First-principles data

transition-state theory on rev-vdW-DF2//r2SCAN+rVV10 predicts that the reaction O-H* + GaMe3 → O-GaMe2* + CH4 (GaMe3 = trimethylgallium) at a full inhibitor layer of (dimethylamino)trimethylsilane (bound by SiMe3(NMe2) + H* → SiC3H9* + C2H7N; 2.5 per nm²), less one molecule per cell, on amorphous HfO2 surface with an OH density of 6.7 nm⁻² (cell footprint 1.19 nm², gas pressure set to 10 Pa) (remark: not checked against measurements; one patch of a glass that a learned potential made; with estimated vibrations) has an Arrhenius activation energy of the reaction from the adsorbed state at 250 °C of 0.31 eV, a lg(k/s⁻¹) for the reaction starting from the adsorbed state, 250 °C of 10.1, a log10 of the reverse rate constant in s⁻¹ at 250 °C of -5.9, an activation energy from the local Arrhenius slope for gaseous product desorption at 250 °C of 0.11 eV, a log10 of the rate coefficient for desorption of the gaseous product in s⁻¹ at 250 °C of 11.6 and a log10 of the reactive uptake coefficient at 250 °C of -1.7.